Computed values

Crystal, System, Theory, Remark, Out-of-plane polar cation-anion offset in cation plane 1 [Å], Out-of-plane polar cation-anion offset in cation plane 2 [Å], Out-of-plane polar cation-anion offset in cation plane 3 [Å], Out-of-plane polar cation-anion offset in cation plane 4 [Å], Out-of-plane polar cation-anion offset in cation plane 5 [Å], Out-of-plane polar cation-anion offset in cation plane 6 [Å]
short-circuited Mo(110)/wurtzite Al0.67Sc0.33N(0001)/Mo(110) capacitor, "8 cation planes thick, ordered alloy with zigzag chains of the rarer cation, bcc Mo strained to fit the film, abrupt single-domain model, polarized from bottom to top, with one N vacancy in the layer of cation plane 7 from the bottom, one per 83 Å², neutral cell, planes counted from the interface that the polarization points away from", r²SCAN+rVV10, not checked against measurements, 0.53, 0.49, 0.50, 0.50, 0.50, 0.50
a shorted capacitor of polar (Pca21) HfO2 (111) between Pd(111) electrodes, "6 cation planes thick, fcc Pd strained to fit the film, abrupt single-domain model, polarization counted from cubic fluorite, planes counted from the interface that the polarization points away from", r²SCAN+rVV10, not checked against measurements, 0.13, 0.16, 0.16, 0.16, 0.16, 0.21